First-principles data

compound  space group  case  method  remark  result
(001)-(2×1) surface of Ge, clean away from the reaction site  -  reaction SnH2* → SnH* + H* (decomposition of an adsorbed fragment; the group's H moves to a surface Ge atom that is bonded to its site) bridging neighbouring atoms of two dimers in one row (Ge and Ge), in-plane supercell area 2.56 nm²  r²SCAN+rVV10  a state with two lone dangling bonds may have a lower, spin-polarized form; the surface rearranged as it relaxed  ZPE(final state) − ZPE(initial state) 0.02 eV
Si3H8(ads) → SiH3SiH2(ads) + SiH3(ads) on the Si-terminated (10-12) surface of TaSi2 at a N(CH3)2 precoverage of 3.9 nm⁻²  -  slab cell with a surface area of 1.53 nm²  harmonic transition-state theory on RPBE//rev-vdW-DF2  the surface itself rearranges; the layer rearranges into a higher form than its reference, and a lower one may exist; only an estimate, as no saddle converged  log10 of the reactive sticking probability at 300 °C, assuming no blocking by the layer -29.9
pristine α-Al2O3(0001)  -  recoil ejection of O from the surface, kick 50° from the outward normal at a random open azimuth to the O atom with 3 O-Al bonds to the surface, 0.14 Å below the highest atom, 1.37 nm² cell at 0 K, single trajectory after a 15.08 eV recoil  r²SCAN molecular dynamics  -  sphere-integrated magnetic moment on the O after 52.49 fs 1.28 μ_B; sphere-integrated magnetic moment on the O after 61.26 fs 1.31 μ_B; sphere-integrated magnetic moment on the O after 71.9 fs 1.32 μ_B
α-cristobalite SiO2(101) surface with 4.9 single silanol groups per nm²  -  surface O atom (bonded to Si, and to Cr of the adsorbate; 0.1 Å above the adsorbate-free surface's top heavy atom) beside the adsorbed product of the step O-CrO2Cl* + H2O → O-CrO2(OH)* + HCl (earlier: CrO2Cl2 binds at O-H and loses Cl as HCl), surface coverage 0.61 nm⁻²  r²SCAN+rVV10  the product may have lower forms  O–Si bond length 1.63 Å; O–Cr bond length to the adsorbate 1.75 Å
AlNTi2  No. 194  vacancy-assisted Li migration, replacing aluminum, with an aluminum-site vacancy as its partner  optB86b-vdW on r²SCAN geometries  the same calculation in r2SCAN missed its lab check; diffusion in real samples may be far faster  Ea for diffusion, equilibrium cv, vs. bulk Al 3.97 eV
bare monoclinic-phase ZrO2 (-111) substrate  -  surface Zr atom (bonded to 6 O, and to F of the adsorbate; 1.2 Å below the adsorbate-free surface's top heavy atom) beside intact adsorbed SF6, surface coverage 0.75 nm⁻²  r²SCAN ΔSCF on r²SCAN+rVV10 geometries  its lab check passed, but had no case like this; its calibration, in a metal, may not carry over; less sure for a transition metal in a compound  Zr 3d5/2 core-level binding energy (CLBE, from the surface's pre-adsorption vacuum level, aligned to one measured peak) 186.92 eV
hydrogen-passivated Si(100)-2×1 surface with one H bonded to each dimer Si atom  -  reaction Si-H* + AlMe3 → Si-Me* + AlHMe2 (ligand's swap with surface hydrogen), A_cell = 1.18 nm²  r²SCAN+rVV10  not checked against measurements  Ea (from the adsorbed state) 0.91 eV; transition-state energy relative to the separated reactants 0.41 eV; activation barrier for the reverse reaction, starting from the adsorbed products 0.90 eV; overall energy barrier including desorption (largest rise from any state to a subsequent one) 0.91 eV
the reaction 3 TiSi(s) + SiH3CH3(g) → 2 TiSi2(s) + TiC(s) + 3 H2(g)  -  -  optB88-vdW//rev-vdW-DF2  not checked against measurements  electronic contribution to the reaction energy 0.23 eV; Gibbs free energy change at 200 °C for gaseous reactants and products each at 1 bar -1.08 eV; Gibbs free energy change at 300 °C for gaseous reactants and products each at 1 bar -1.27 eV; Gibbs free energy change at 400 °C for gaseous reactants and products each at 1 bar -1.48 eV
gaseous Te(iPr)  -  name: isopropyltellurium  binary-encounter-Bethe (BEB) theory on G0W0 levels//ωB97X-D3(BJ)  this method missed its lab check; a structure keeps a stray imaginary mode  maximum of the total ionization cross section σ_ion(E) for electron collisions 14.8 Å²
monoclinic HfO2  P21/c  Zr on Hf's site next to interstitial N, charge +2, spin 1/2, about C1 symmetry  HSE06 hybrid DFT  -  total net spin on hafnium atoms 0.02 electrons; total net spin on nitrogen atoms 0.68 electrons; total net spin on oxygen atoms 0.31 electrons; total net spin on zirconium atoms -0.01 electrons
hydroxylated bixbyite In2O3(111), with 3.4 bridging OH per nm²  -  band of the rock of CH3 bonded to Si (mixed with the antisymmetric Si-C stretch of CH3 bonded to Si; the 3rd highest in wavenumber of 3 such; 2 modes per cell) at the reacting site after the step O-H* + SiMe3(NMe2) → O-SiMe3* + HNMe2, 1.8 nm² cell  DFT (PBEsol)  not checked against measurements; the product may have lower forms  integrated IR absorption intensity per cell, polarised along the surface normal 0.1 km/mol
Au  Fm-3m  dissolved K  RPBE on r²SCAN geometries  the same calculation in r2SCAN missed its lab check on differences between solutes  equilibrium Ea for diffusion via vacancies, from the ground-state site 0.34 eV